First-principles data

methylated amorphous SiO2 (a model of SiOCH), with 2.8 Si-CH3 and 1.4 OH per nm², reaction O-H* + Ru(EtCp)2 → O-Ru(EtCp)* + EtCpH (Ru(EtCp)2 = bis(ethylcyclopentadienyl)ruthenium) at a full inhibitor layer of (dimethylamino)dimethyl(octyl)silane (bound by SiMe2(nOct)(NMe2) + H* → SiC10H23* + C2H7N; 0.7 per nm²), 1.45 nm² cell, gas at 10 Pa by transition-state theory on ωB97M-V//r2SCAN+rVV10 (remark: not checked against measurements; one patch of a glass that a learned potential made; the slab may have a lower form; with estimated vibrations) → log10 of the net rate per site in s⁻¹, ignoring competing reactions (150 °C) -26.2, log10 of the net rate per site in s⁻¹, ignoring competing reactions (250 °C) -20.4, log10 of the net rate per site in s⁻¹, ignoring competing reactions (350 °C) -16.6
the gas-phase ion-pair formation e⁻ + InH2(OMe) → InH2⁺ + OCH3⁻ + e⁻ by ωB97M-V//ωB97X-D3(BJ) (remark: not checked against measurements) → thermochemical threshold energy at 0 K 8.49 eV
amorphous Al$_{2}$O$_{3}$ with 7.2 OH per 100 Å² of surface, reaction OctPO3H2 → C8H18O3P* + H* (by O-H scission; OctPO3H2 = octylphosphonic acid), 2.22 nm² cell, gas at 10 Pa by transition-state theory on ωB97M-V//r2SCAN+rVV10 (remark: r2SCAN+rVV10 missed its lab check on sticking probabilities; one patch of a glass that a learned potential made; other bonds change too; the slab has a lower form) → log10 of the reverse rate constant in s⁻¹ (250 °C) 7.1
Be + Cu system (two neutral atoms in free space), lowest electronic state found, positive if the Cu end is positive by scalar-relativistic r2SCAN → dipole moment (0.35 Å apart) -0.25 D, dipole moment (0.4 Å apart) -0.51 D, dipole moment (0.45 Å apart) -0.81 D, dipole moment (0.5 Å apart) -1.12 D, dipole moment (0.6 Å apart) -1.46 D, dipole moment (0.7 Å apart) -2.23 D
the gas-phase dissociative ionization e⁻ + CaO → Ca⁺ + O + 2 e⁻ by ωB97M-V//ωB97X-D3(BJ) (remark: not checked against measurements) → thermochemical threshold energy at 0 K 10.01 eV
Si at the Rh(111)/β-Si$_{3}$N$_{4}$(0001) coincidence interface, one solute atom per 1.56 nm², matched at 25:3 surface cells, rotated by 30°, Si3N4 strained by 2% and 2% by r²SCAN (remark: not checked against measurements; an idealized interface, with no sites tried inside the Si3N4) → segregation energy from a substitutional site in bulk Rh (negative if bound) (most stable site) -0.87 eV
interstitial Mg atom in hydrogenated amorphous silicon containing 10 at.% hydrogen, charge +2, mean over cells' lowest sites by r²SCAN (remark: this method missed its lab check; a learned potential made the glass) → distance from Mg to its nearest atom 2.19 Å
a free-standing (110) film of 5 cation layers cut from zinc blende (F-43m) ZnO, indexed on a 4.5 × 4.5 × 4.5 Å cell, bare by PBEsol on r2SCAN+rVV10 geometries (remark: not checked against measurements) → surface energy (mean of both faces) 1.04 J/m², energy relative to the bulk wurtzite (P63mc) phase 393.9 meV per cation, energy of the crystal that it was cut from relative to the bulk wurtzite (P63mc) phase 13.9 meV per cation, magnitude of the difference between its faces' vacuum levels 0.00 eV
amorphous InGaZnO4 of low density (5.24 g/cm³), Ga atom (bonded to 4 O at 1.84 to 1.88 Å), defect-free, quenched sample 2 by LAK on r2SCAN geometries (remark: such values missed their lab check; a learned potential made the glass) → quadrupole coupling C_Q of ⁷¹Ga 18.3 MHz
adsorbed cyclo[CH(SiCl$_{2}$)CHCHCHCH] on the Si-terminated NbSi$_{2}$(10$\bar{1}$2) surface by rev-vdW-DF2 → net Bader charge on the adsorbate -1.70 e, work function change on adsorption (one adsorbate per 1.53 nm²) -0.20 eV, highest harmonic wavenumber of the adsorbate 3114 cm-1
gas-phase dissociative ionization e⁻ + SiH3(nPr) → SiH2(nPr) + H⁺ + 2 e⁻ by B2GP-PLYP-D3(BJ)//ωB97X-D3(BJ) (remark: not checked against measurements) → thermochemical threshold energy at 0 K 17.42 eV
amorphous HfO2 with 6.7 OH per nm², acetylacetone (enol) adsorbed, 1.19 nm² cell by r2SCAN+rVV10 (remark: not checked against measurements; one patch of a glass that a learned potential made) → molecular adsorption energy (negative if bound) -1.41 eV
nonpolar orthorhombic Pbcn HfO$_{2}$ co-doped with 3.12 cat.% Y and 3.12 cat.% Sc and charge-compensated by vacancies on 1.56% of the oxygen sites, stress-free, one quasi-random Hf30YScO63 cell by r2SCAN+rVV10 → effective coordination number of O 2.9, mean bond length of O 2.082 Å
F + In system (two neutral atoms in free space), lowest electronic state found, head-on collision, by centre-of-mass energy by scalar-relativistic ωB97M-V (remark: not checked against measurements) → distance of closest approach (at 1 eV) 1.471 Å, distance of closest approach (at 3 eV) 1.427 Å, distance of closest approach (at 10 eV) 1.322 Å, distance of closest approach (at 30 eV) 1.163 Å, distance of closest approach (at 100 eV) 0.925 Å, distance of closest approach (at 300 eV) 0.693 Å
clean Mo(110), C atom (bonded to 3 H and C; C-C 1.50 Å) of intact adsorbed acetone, coverage 0.89 per nm² by RPBE ΔSCF on r2SCAN+rVV10 geometries (remark: not checked against measurements) → core-level C 1s binding-energy shift (relative to C bonded to 3 H and C in gaseous acetone, after adding the adsorbate-free surface's work function) -1.93 eV
clean Ru(0001), reaction Ru(dmbd)(CO)3 → Ru(dmbd)(CO)2* + CO* (Ru(dmbd)(CO)3 = tricarbonyl(2,3-dimethylbutadiene)ruthenium) at a full inhibitor layer of (dimethylamino)trimethylsilane (bound by SiMe3(NMe2) → SiC5H14N* + ½ H2; 1.9 per nm²), less one molecule per cell,, 1.57 nm² cell, gas at 10 Pa by transition-state theory on optB88-vdW//r2SCAN+rVV10 (remark: not checked against measurements; from a constrained structure, not a true saddle; the product can fall back, so it assumes a further step that takes 1 s; with estimated vibrations) → log10 of the net rate per site in s⁻¹, ignoring competing reactions (150 °C) 3.7, log10 of the net rate per site in s⁻¹, ignoring competing reactions (250 °C) 3.1, log10 of the net rate per site in s⁻¹, ignoring competing reactions (350 °C) 2.6
clean Ge(001)-2×1, reaction SiH3Cl(g) → SiH2Cl* + H* (dissociative adsorption) at the two atoms of one dimer (bare Ge and bare Ge), 2.56 nm² cell by rev-vdW-DF2//r2SCAN+rVV10 (remark: not checked against measurements) → adsorption energy before reaction (negative if bound) -0.29 eV, reaction energy (from the separated reactants to the product) -1.27 eV
4H-SiC in P63mc, vacancy of C next to interstitial H, 4H polytype, charge 0, spin 1/2, on the quasi-cubic site of C, about Cs symmetry, nucleus: Si with 4 C at 1.88 to 1.91 Å, 6.25 Å from the atom with the most spin by HSE → net spin on the atom (in its Voronoi cell) 0.013 electrons, net s spin on the atom (in its PAW sphere) 0.002 electrons, net p spin on the atom (in its PAW sphere) 0.005 electrons, net d spin on the atom (in its PAW sphere) 0.002 electrons
wurtzite Al$_{0.67}$Sc$_{0.33}$N co-doped with Zn (8.33% of cation sites) and Ti (8.33% of cation sites), stress-free, one quasi-random Al24Sc16Ti4Zn4N48 cell by r²SCAN → longitudinal sound speed along c at open circuit 7.99 km/s
the gas-phase dissociation Mo(vinyl)F5⁻ → Mo(vinyl)F4 + F⁻ by ωB97M-V//ωB97X-D3(BJ) (remark: not checked against measurements) → dissociation energy at 0 K 3.47 eV
otherwise saturated H/Si(001)-(2×1) surface, reaction GeH3Cl(g) → GeH3* + Cl* (dissociative adsorption) at the two atoms of one dimer (bare Si and bare Si), 2.36 nm² cell by rev-vdW-DF2//r2SCAN+rVV10 (remark: not checked against measurements) → adsorption energy before reaction (negative if bound) -0.55 eV, reaction energy (from the separated reactants to the product) -2.67 eV
CH$_{3}$CH* + O* → CH$_{2}$CH* + OH* on Ir(111) by rev-vdW-DF2 (remark: this method missed its lab check) → activation barrier from the separately adsorbed reactants 1.07 eV
gaseous TiI3, 10 Pa in 100 Pa of N2 by unimolecular rate theory on CCSD(T)//PBE0-D3(BJ) (remark: the same calculation in ωB97M-V missed its lab check on main-group rates) → log10 of an upper bound on the total one-step unimolecular decomposition rate in s⁻¹ (100 °C) -26.0, log10 of an upper bound on the total one-step unimolecular decomposition rate in s⁻¹ (200 °C) -18.0, log10 of an upper bound on the total one-step unimolecular decomposition rate in s⁻¹ (300 °C) -12.8, log10 of an upper bound on the total one-step unimolecular decomposition rate in s⁻¹ (400 °C) -9.3, temperature at which an upper bound on the total one-step unimolecular decomposition rate reaches 0.01 s⁻¹ 795 °C
the gas-phase dissociative electron attachment e⁻ + SiF4 → SiF3⁻ + F by B2GP-PLYP-D3(BJ)//ωB97X-D3(BJ) (remark: not checked against measurements) → thermochemical threshold energy at 0 K 4.64 eV
an O vacancy near the interface of amorphous ZrO2 on amorphous Al2O3, 0.1 Å into the amorphous Al2O3 from interface 1, at a site bonded to 1 Al + 2 Zr, Fermi level at the VBM of amorphous ZrO2, against O2 molecules by r²SCAN (remark: one site in one model; a nearby site is lower; a lower state of another sort isn't counted; not checked against measurements) → formation energy (charge 0) 6.80 eV
a-In–Ga–Zn–O with cation ratio In:Ga:Zn = 3:1:1, O atom (bonded to 3 In and 1 Ga; 2.94 Å from the defect) at an O vacancy holding one H (charge -1; as H on metal; the missing O was bonded to 2 In and 1 Ga; nearest metals Ga at 1.9 Å, In at 2.2 Å, In at 2.5 Å, In at 3.5 Å and In at 3.7 Å) by LAK on r2SCAN geometries (remark: such values missed their lab check; a learned potential made the glass; it may ionize in a larger cell; metals trap two of the electrons, and in HSE06 such forms are almost never as stable as charge +1) → quadrupole coupling C_Q of ¹⁷O -2.01 MHz
the gas-phase ion-pair formation e⁻ + NiCl2(thf) → NiCl2⁻ + THF⁺ + e⁻, thf: tetrahydrofuran by ωB97M-V//ωB97X-D3(BJ) (remark: not checked against measurements) → thermochemical threshold energy at 0 K 7.32 eV
MgF$_{2}$(110), reaction Mg* + 2 F* + 2 Sn(acac)2(g) → Mg vacancy + Mg(acac)2(g) + 2 SnF(acac)(g) at a top Mg atom (originally bonded to 5 F), 1.58 nm² cell by rev-vdW-DF2//r2SCAN+rVV10 (remark: r2SCAN+rVV10 missed its lab check on which materials etch) → overall reaction energy per atom removed 3.56 eV
the second transition state in the aqueous oxidation of the Si-Ge bond of Si(GeH3)2F-GeH3 (a cluster model of SiGe) by HO2⁻, 3 further explicit waters, etchant at 1 mol/L, multistep oxidation; at this point: Ge-O forms, Si-Ge breaks, O-O breaks and H transfer by ωB97M-V/SMD//B3LYP-D4 → Si-Ge Wiberg bond order (bond to the leaving group) 0.65, intrinsic atomic orbital charge on the central Si 0.89 e, intrinsic atomic orbital charge on the leaving Ge 0.11 e
amorphous In2O3, O atom (bonded to 4 In; 2.33 Å from the defect) at an O vacancy holding two H (charge +2; as one H on metal and a hydroxyl; the missing O was bonded to 4 In; nearest metals In at 2.0 Å, In at 2.3 Å, In at 2.4 Å, In at 3.0 Å and In at 3.7 Å) by r²SCAN (remark: not checked against measurements; a learned potential made the glass; without the cell's charged background, about 0.2 eV higher per unit of positive charge; with the core hole its sign may differ) → initial-state O 1s binding-energy shift (relative to its element's mean in the defect-free film) -0.41 eV, initial-state O 1s binding-energy shift (relative to the same atom without the defect) 0.32 eV
gaseous NHSiMe3, name: trimethylsilylaminyl radical by ωB97M-V//ωB97X-D3(BJ) → N 2p share of the orbital emptied by vertical ionization 67 %, C 2p share of the orbital emptied by vertical ionization 19 %, N 2s share of the orbital emptied by vertical ionization 5 %, root-mean-square radius of the orbital emptied by vertical ionization 1.7 Å
the gas-phase reaction HfCl4 + Si(NH2)(OSiH3)3 → Hf(NH2)Cl3 + SiCl(OSiH3)3, second reactant: a molecular model of an amino group on oxide; surface modeled: silicon oxynitride by ωB97X-D3(BJ) → Hf-Cl distance (reacting bond in the first reactant) 2.31 Å, Hf-Cl Mayer bond order (reacting bond in the first reactant) 1.17, Hirshfeld charge on the Hf in the first reactant 0.66 e, Si-N distance (reacting bond in the second reactant) 1.70 Å, Si-N Mayer bond order (reacting bond in the second reactant) 1.31, Hirshfeld charge on the Si at the reaction site in the second reactant 0.58 e